- wurtzite GaN (space group P63mc), Fe on Ga's site next to interstitial Be, charge +1, spin 2, about Cs symmetry: r2SCAN on HSE06 geometries summed spin population Σρ(Be) -0.01 electrons, summed spin population Σρ(Fe) 3.48 electrons, summed spin population Σρ(Ga) 0.09 electrons, summed spin population Σρ(N) 0.44 electrons
- amorphous ZrO2, one triplet O2 molecule: r2SCAN+rVV10 (remark: not checked against measurements; a learned potential made the glass; the search can miss sites where the gas takes an electron or reacts; for the intact gas, which may also react with the glass; in some cells the gas reacts beyond the saddle, or a lower path may be missing, or the gas is partly an ion, which semilocal DFT favours, or some of the gas's spin passes to the glass, or a structure isn't fully relaxed, or the top is approximate, as no saddle converged, or one of the path's saddles is unconfirmed, so the barrier may be too low) median percolation barrier for permeation through 5 glass cells, each measured from the free gas 3.99 eV, gas permeation activation barrier with zero-point vibrational energy (free gas to the highest point on the easiest path through the amorphous matrix, median for 5 cells) 4.05 eV, overall diffusion barrier along the optimal minimum-energy path (MEP) through the glass, referenced to the lowest-energy site (5-cell median) 3.22 eV, ZPE-corrected diffusion barrier (highest point on the lowest-barrier path through the glass, relative to the most stable site, median of 5 cells) 3.22 eV
- amorphous InGaZnO_x (In/Ga/Zn molar ratio 2/3/1), O atom (of a hydroxyl; neighbours Ga at 1.90 Å (which has 5 O), In at 2.09 Å (6 O); H at 0.983 Å; 0.98 Å from the defect) at interstitial H (charge +1; as a hydroxyl; nearest metals Ga at 2.5 Å, Ga at 2.6 Å, Ga at 2.6 Å, Zn at 2.7 Å and In at 2.8 Å), 1 eV broadening, energy scale calibrated to ZnO's measured peak: r2SCAN with half a core hole (remark: such values missed their lab check; a learned potential made the glass) O K-edge absorption onset at a cross section of 0.25 Mb 533.75 eV, normalized first moment of the O K-edge XAS spectrum over 528–548 eV 540.62 eV, O K-edge XANES peak energy (peak 1 of 2) 535.1 eV, energy position of oxygen K-edge XANES peak 2 of 2 540.7 eV
- reaction Sc(Me-amd)Cp2* → Sc(cyclo[CCHCHCHCH])(Me-amd)(Cp)* + H* on Al/Sc-terminated Al3Sc(111) precovered with 2.0 (Cp) per nm², 2.03 nm² cell, Me-amd: N,N'-dimethylacetamidinate: RPBE//rev-vdW-DF2 (remark: any barrier to entering the layer is left out) transition-state level on the energy profile, with the gas-phase reactant as zero 2.19 eV